Cu2 Mo1 O5 (C2/m); r2SCAN with independent particles and HSE06's gap, where absorption reaches 1 per μm (remark: by direct transitions alone, 0.11 eV above the indirect gap); threshold energy hν for an absorption coefficient of 1 per micron 3.23 eV
Ag2CdSiTe3Se (Cm); r2SCAN+rVV10; K0 47 GPa
Cu2 In2 Mg1 S5 (Cm); Boltzmann equation in r2SCAN; wave-like tunneling fraction of the lattice thermal conductivity at 300 K from the Boltzmann transport equation with r2SCAN 3.00 %; r2SCAN anisotropy ratio (max/min) of the lattice thermal conductivity κL at 300 K 1.22; minimum over directions of the r2SCAN lattice thermal conductivity (LTC) at 300 K 5.11 W/(m·K); average frequency-normalised phonon broadening at 300 K at the r2SCAN level 2.9 %; r2SCAN BTE lattice thermal conductivity at 300 K, averaged over x, y and z 5.53 W/(m·K)
Hf1 Sb1 (Cmcm); r2SCAN with the coupling to phonons; r2SCAN Sommerfeld coefficient 3.82 mJ/(mol K²)
K1 Li1 Te1 (P4/nmm); HSE06 with spin-orbit coupling; difference between the direct and fundamental band gaps (HSE06+SOC) 0.00 eV; HSE06 band gap reduction due to spin-orbit coupling 0.27 eV
Co16 Ge7 Hf6 (Fm-3m); r2SCAN meta-GGA; volume 13.1 Å³ per atom
Ag1 Ga1 Se4 Zn2 (I-42m), temperature: 300, mass of: Ag, mass: 63.5; Boltzmann equation in r2SCAN, with Ag's mass set to 63.5; share of κ_lat due to interband phonon tunnelling at 300 K (r2SCAN, Boltzmann equation, mass substitution on one element) 4.00 %; four-phonon scattering fraction for heat-carrying modes at 300 K from the Boltzmann transport equation with r2SCAN and an altered atomic mass for one element 22.0 %; phonon mean free path at 50% cumulative lattice thermal conductivity at 300 K (BTE, r2SCAN, one element's mass changed) 72.4 nm; lattice thermal conductivity along the a axis at 300 K from the Boltzmann transport equation in r2SCAN with the atomic mass of one element changed 3.99 W/(m·K); b-direction κph at 300 K from the Peierls–Boltzmann equation at the r²SCAN level, with one element assigned a different atomic mass 3.99 W/(m·K); lattice thermal conductivity along the c axis at 300 K (BTE, r2SCAN, one element's mass modified) 3.84 W/(m·K)
gadolinium tungstate (Pbcn); HSE06, on the structure from r2SCAN+U, of the electrons alone, at long wavelengths; linear birefringence 0.019; index of refraction (n) 1.609
Fe2 Pt1 (116) surface (I41/amd); r2SCAN meta-GGA; surface energy 1.96 J/m^2
layered perovskite strontium pyroniobate (Cmc21); G₀W₀@r2SCAN (with r2SCAN's spin-orbit coupling added); theoretical direct bandgap Eg,dir (G0W0 with SOC) 4.84 eV; theoretical ΔEg (direct minus fundamental, SOC-corrected G0W0) 0.22 eV
Ni3TeO6 (R3); r2SCAN meta-GGA; K0 186 GPa
Hf1 Ni5 (F-43m); r2SCAN meta-GGA; net magnetic moment μ 0.24 μ_B/atom
Si4 Ti5 (P41212); r2SCAN, quasi-harmonic to first order; mean linear thermal expansion coefficient at 300 K from r2SCAN 8.1 ppm/K; mean αL (r²SCAN, 300–1000 K) 9.1 ppm/K; average Grüneisen parameter at 300 K (r2SCAN) 1.50; thermal pressure coefficient αK_T at 300 K calculated with r²SCAN 3.57 MPa/K
Sb4 Se4 Si1 (P-3m1); r2SCAN+D4; α_sol (flat surface) 43 %; −ε1/ε2 at 633 nm 0.00; reflectivity at 633 nm 59 %; absolute reflectance anisotropy between polarizations at 633 nm 2 points
beta1-trinickel silicide; linear response in r2SCAN; EPC constant λ (r2SCAN, SOC-corrected where applicable) 0.13
CaNi2Al (Pmma); r2SCAN meta-GGA; volume 16.8 Å³ per atom